First-principles data

The band of the Ge-B stretch of BH2 bonded to two Ge (the lower in wavenumber of 2 such; one mode per cell) at the reacting site after the step BH3(g) → BH2* + H* (at the two atoms of one dimer (bare Ge and bare Ge)) on bare germanium (001) surface with a 2×1 reconstruction (2.6 nm² surface cell) was studied in rev-vdW-DF2 (remark: other bonds also changed, which the equation doesn't show; the product may have lower forms), where its ν̃_harm equals 381 1/cm.
The band of the antisymmetric deformation of CH3 bonded to N (3 modes per cell) at the reacting site after the step SiMe3(NMe2) → SiMe3* + NMe2* on uncovered (100) face of copper (1.0 nm² surface cell) was studied in DFT-PBEsol (remark: such values missed their lab check in r2SCAN+rVV10; the product may have lower forms), where its intensity-weighted centroid of the harmonic frequencies equals 1411 1/cm.
Within DFT-r2SCAN, monoclinic (P21/c) HfO2 with Sn on 6.25% of the cation sites (clamped to the polar phase's (111) plane at +2% biaxial strain, in its own lowest orientation, one quasi-random Hf30Sn2O64 cell) (remark: not checked against measurements) is found to have a total energy relative to the ferroelectric orthorhombic (Pca2_1) film of -11.1 meV per formula unit.
Within PBEsol on HSE06 geometries, a pair made of a titanium dopant on a zirconium site and a fluorine dopant on an oxygen site in baddeleyite (ZrO2) (charge -1, spin 1, on the O site with 3 Zr at a mean 2.09 Å, about C1 symmetry, nucleus: O with 3 Zr at 2.12 to 2.20 Å and 1 Ti at 2.29 Å, 2.29 Å from the atom with the most spin) (remark: the sign means little, as η is near 1) is found to have an e²qQ/h for ¹⁷O of -1.00 MHz.
a free-standing (001) slab of monoclinic (P21/c) ZrO2 with 6 cation layers (p(2×1), clean surfaces, 2 substitutional Lu at Zr sites with 1 O vacancy per 54 Å² cell, dopants in the surface cation layer) was studied in LDA on r2SCAN+rVV10 geometries (remark: not checked against measurements), where its Lu substitution energy, bixbyite-structure Lu2O3 consumed and monoclinic ZrO2 produced equals -0.042 eV per Lu and its E_vac offset change vs. undoped film (dopant-side face − far face) equals -0.82 eV.
diamond(111), with one H on each top C atom, after adsorbing 1.1 HCl per nm² (0.88 nm² cell) was studied in r2SCAN+rVV10 (remark: a rebuilt layer, which a real surface needn't reach), where its mean Bader charge of added H bonded to 1 C equals 0.01 e and its mean H-C bond distance for added H coordinated to 1 C equals 1.045 Å.
Within rev-vdW-DF2 on r2SCAN+rVV10 geometries, the reaction Ga-O + CH3OH → Ga-OCH3 + H-O of one molecule with one Ga-O bond in glassy InGaZnO4 (typical Ga–O bond 1.86 Å, attacked Ga with 5 O, leaving O bonded to 2 Ga, 1 In and 1 Zn, angles to the bond 91°, 100° and 158°) (remark: barely checked against measurements; a learned potential made the glass; other bonds change too; probably about 0.2 eV too low, to judge by coupled cluster on molecules; the search is unsure in glasses with a metal; the attacked bond doesn't fully break) is found to have an E_TS − E(lowest state of the molecule beside the bond) of 0.92 eV.
An O atom (bonded to 3 Ga; 4.00 Å from the defect) at an O vacancy (charge 0; the missing O was bonded to 2 In and 2 Ga; nearest metals Ga at 1.0 Å, Ga at 2.2 Å, In at 2.2 Å, In at 2.8 Å and Ga at 3.2 Å) in amorphous oxide of In and Ga in the atomic ratio 1:5 was studied in HSE06 on r2SCAN geometries (remark: such values missed their lab check; a learned potential made the glass), where its electric quadrupole coupling constant C_Q of the O-17 nucleus equals 6.65 MHz.
the reaction AlH3(N(CH3)3)* → AlH2(N(CH3)3)* + H* on Al-terminated θ-CuAl2(001) precovered with 0.5 iPr-amd per nm² (1.83 nm² cell, iPr-amd: N,N'-diisopropylacetamidinate) was studied in r2SCAN+rVV10//rev-vdW-DF2 (remark: the same calculation in rev-vdW-DF2 missed its lab check on clean surfaces' barriers; the clean surface's cell may differ in width), where its difference in gas-referenced transition-state energy between the covered and clean surfaces (covered − clean) equals 0.20 eV.
near-interface O vacancy in HfO2/Si(001) (1.1 Å into the amorphous HfO2 from interface 1, the upper (001) face of Si against HfO2, total charge 0, reaction: the O vacancy + H2 → 2 H on its cations) was studied in DFT-r2SCAN (remark: one path at one site in one model; the bonds that change differ from those named; more than one step, with one saddle converged; not checked against measurements), where its energy of the transition state relative to the final state equals 1.03 eV.
Within HSE06 ΔSCF on r2SCAN geometries, the metal atom (of those within 4 Å) whose 1s level changes most at an O vacancy (charge +2) in amorphous oxide of Ga and Zn in the atomic ratio 1:1 (remark: not checked against measurements; a learned potential made the glass; most sites include a lasting rearrangement of the glass) is found to have a site-to-site variation (1σ) in the Zn 2p core-level shift across the 27 sites where the atom in question is Zn of 0.47 eV.
A Ga atom (bonded to 4 O at 1.81 to 1.87 Å) (the 2nd highest in coupling of 3 such) in amorphous Ga-Zn oxide (Ga:Zn = 1:5) (defect-free, quenched sample 6) was studied in HSE06 on r2SCAN geometries (remark: such values missed their lab check; a learned potential made the glass), where its gallium-71 quadrupolar coupling C_Q equals 13.4 MHz.